Compound & Space group & Case & Method & Remark & Result & experimental value \\
\hline
Sn$_{4}$Pd & Ccce & under uniaxial strain of -1.5% in the [001] direction & r2SCAN & - & electronic density of states near the Fermi level (within about 0.2 eV) 0.345 states/eV per atom; elastic strain energy 1.381 meV per atom; uniaxial stress (tension positive) -0.954 GPa & - \\
Sn$_{2}$CuNi & Pmma & - & LAK & - & electronic density of states near the Fermi level (within about 0.2 eV) 0.393 states/eV per atom & - \\
NbZrN$_{2}$ & I4$_{1}$/amd & - & PET-MAD-S 1.6 (machine-learned potential) & - & lowest ω$_{opt}$(Γ) (< 0 if imaginary) -146.8 cm⁻¹ & - \\
Bi$_{2}$AlGa & P3m1 & under uniaxial strain of -2.4% in the [0001] direction & PBEsol & - & atomic volume 31 Å³ per atom & - \\
Ti$_{3}$ZrSi$_{2}$Ge$_{2}$ & Pm & pressure: 4 GPa & r2SCAN & - & a-axis lattice constant 5.101 Å; b 3.651 Å; unit cell dimension c 7.196 Å; ρ 5.768 g/cm3; mean nearest-neighbor separation 2.527 Å; shortest Si–neighbor distance in the first coordination shell 2.383 Å & - \\
SiO2 & P6222 & - & PBE & - & a-axis lattice constant 5.131 Å; unit cell dimension c 5.613 Å; ρ 2.339 g/cm3; mean nearest-neighbor separation 1.632 Å; shortest interatomic distance involving Si 1.632 Å & a = 5.02, c = 5.48 Å (high-quartz, high-temperature form), density 2.533 g/cm³ (high quartz (hexagonal, called α in source), high-temperature form) \\
AlInS$_{3}$ & R$\bar{3}$c & - & optB86b-vdW & - & electron effective mass 0.13 m₀ & - \\
PbMg & P4/mmm & - & r2SCAN+D3(BJ) & doubtful: it relaxed to a cell whose proportions differ from the given one's by over 8% & electronic density of states near the Fermi level (within about 0.2 eV) 0.417 states/eV per atom; ⟨v$_{F}$⟩ 12.96 10⁵ m/s & - \\